DFT results

Q: What does r2SCAN+D4 give for HfONH [#62]?
A: The ρ$_{calc}$ is 8.17 g/cm^3 and the decomposition energy (negative if stable) is 35 meV atom⁻¹.

Task: estimate the vdW-DF-cx result for CuI (copper monoiodide) [#8].
Answer: ρ$_{calc}$ 6.01 g/cm^3
In the lab, CuI (F-43m) shows a density of 5.63 g/cm³ (298 K).

Task: estimate the r²SCAN result for HfNi$_4$B [#191].
Answer: ρ$_{calc}$ 10.36 g/cm^3, decomposition energy (negative if stable) 64 meV atom⁻¹, crystal binding energy relative to isolated atoms 5.63 eV per atom and N(E$_F$) 0.49 per eV per atom

Task: estimate the GGA-PBE result for Ca$_3$Cu$_2$Zn$_2$P$_4$ [#164].
Answer: ρ$_{calc}$ 4.00 g/cm^3, decomposition energy (negative if stable) 0 meV atom⁻¹, crystal binding energy relative to isolated atoms 3.44 eV per atom and N(E$_F$) 0.02 per eV per atom

Task: estimate the r²SCAN result for CuInSe2 [P3m1].
Answer: ρ$_{calc}$ 6.26 g/cm^3, decomposition energy (negative if stable) 110 meV atom⁻¹ and crystal binding energy relative to isolated atoms 3.29 eV per atom
As measured, CuInSe2 (I-42d) has a cohesive energy of 3.239 eV per atom (heat of atomization). As measured, CuInSe2 (chalcopyrite, I-42d) has a density of 5.77 g/cm³.

Q: What does r2SCAN+rVV10 give for Na$_2$PbI$_4$ [#139]?
A: The ρ$_{calc}$ is 4.81 g/cm^3, the decomposition energy (negative if stable) is 25 meV atom⁻¹ and the crystal binding energy relative to isolated atoms is 2.73 eV per atom.

Q: What does r2SCAN+U give for CoIBr [#24]?
A: The ρ$_{calc}$ is 4.18 g/cm^3 and the decomposition energy (negative if stable) is 1 meV atom⁻¹.

Task: estimate the r2SCAN+U result for Ba$_2$NiNbO$_6$ [#166].
Answer: ρ$_{calc}$ 6.23 g/cm^3 and decomposition energy (negative if stable) 27 meV atom⁻¹

Task: estimate the r²SCAN result for KFeF$_4$ (potassium tetrafluoroferrate(III)) [#36].
Answer: ρ$_{calc}$ 3.20 g/cm^3, decomposition energy (negative if stable) 14 meV atom⁻¹ and crystal binding energy relative to isolated atoms 4.32 eV per atom

Task: estimate the r2SCAN+rVV10 result for Gd$_2$FeI$_2$ [#166].
Answer: ρ$_{calc}$ 6.64 g/cm^3, decomposition energy (negative if stable) 197 meV atom⁻¹, crystal binding energy relative to isolated atoms 4.00 eV per atom and N(E$_F$) 0.16 per eV per atom

Q: What does r2SCAN+rVV10 give for V2F5 [C2/c]?
A: The ρ$_{calc}$ is 3.84 g/cm^3, the decomposition energy (negative if stable) is 42 meV atom⁻¹ and the crystal binding energy relative to isolated atoms is 5.20 eV per atom.

Task: estimate the r²SCAN result for RhP$_2$ (rhodium diphosphide) [#58].
Answer: ρ$_{calc}$ 5.98 g/cm^3, decomposition energy (negative if stable) 62 meV atom⁻¹, crystal binding energy relative to isolated atoms 4.75 eV per atom and N(E$_F$) 0.29 per eV per atom
When RhP2 (arsenopyrite, P21/c) is measured, the density is 6.12 g/cm³ (298 K).

Task: estimate the r²SCAN result for KTaV$_2$O$_8$ [#148] (non-spin-polarized).
Answer: ρ$_{calc}$ 4.17 g/cm^3 and crystal binding energy relative to isolated atoms 6.10 eV per atom

Task: estimate the r²SCAN result for YbSb₂O₄Cl [P4/mmm].
Answer: ρ$_{calc}$ 6.96 g/cm^3, decomposition energy (negative if stable) -27 meV atom⁻¹ and crystal binding energy relative to isolated atoms 4.55 eV per atom

Task: estimate the r²SCAN result for KNaCr$_2$Te$_4$ [#74].
Answer: ρ$_{calc}$ 5.08 g/cm^3, decomposition energy (negative if stable) 60 meV atom⁻¹ and crystal binding energy relative to isolated atoms 2.98 eV per atom

Task: estimate the r²SCAN result for NaTaO$_2$ [#194].
Answer: ρ$_{calc}$ 9.05 g/cm^3, decomposition energy (negative if stable) -24 meV atom⁻¹ and crystal binding energy relative to isolated atoms 6.12 eV per atom

Q: What does r²SCAN give for Hf2Fe2In [P4/mbm]?
A: The ρ$_{calc}$ is 11.05 g/cm^3, the decomposition energy (negative if stable) is 118 meV atom⁻¹, the crystal binding energy relative to isolated atoms is 5.03 eV per atom and the N(E$_F$) is 0.61 per eV per atom.

Q: What does r²SCAN give for PrCuPb [P63/mmc]?
A: The ρ$_{calc}$ is 9.15 g/cm^3, the decomposition energy (negative if stable) is 45 meV atom⁻¹ and the N(E$_F$) is 0.22 per eV per atom.

Task: estimate the GGA-PBE result for Cs$_2$ScInSe$_4$ [#70].
Answer: ρ$_{calc}$ 3.85 g/cm^3, decomposition energy (negative if stable) 10 meV atom⁻¹ and crystal binding energy relative to isolated atoms 3.53 eV per atom

Task: estimate the r²SCAN result for Ti$_2$NiP$_2$ [#36].
Answer: ρ$_{calc}$ 5.13 g/cm^3, decomposition energy (negative if stable) 158 meV atom⁻¹, crystal binding energy relative to isolated atoms 5.20 eV per atom and N(E$_F$) 0.64 per eV per atom

Task: estimate the r²SCAN result for CaCu$_2$Ga [#194].
Answer: ρ$_{calc}$ 5.22 g/cm^3, decomposition energy (negative if stable) 8 meV atom⁻¹, crystal binding energy relative to isolated atoms 3.48 eV per atom and N(E$_F$) 0.36 per eV per atom

Task: estimate the r²SCAN result for Cr$_2$VSe$_3$ [#193].
Answer: ρ$_{calc}$ 5.80 g/cm^3, decomposition energy (negative if stable) 42 meV atom⁻¹, crystal binding energy relative to isolated atoms 4.00 eV per atom and N(E$_F$) 0.29 per eV per atom

Q: What does r2SCAN+rVV10 give for NaAlS$_2$ [#122]?
A: The ρ$_{calc}$ is 2.14 g/cm^3, the decomposition energy (negative if stable) is -45 meV atom⁻¹ and the crystal binding energy relative to isolated atoms is 4.17 eV per atom.

Task: estimate the r²SCAN result for LiCu(CN)2 [R-3m].
Answer: ρ$_{calc}$ 2.53 g/cm^3, decomposition energy (negative if stable) 264 meV atom⁻¹ and crystal binding energy relative to isolated atoms 5.10 eV per atom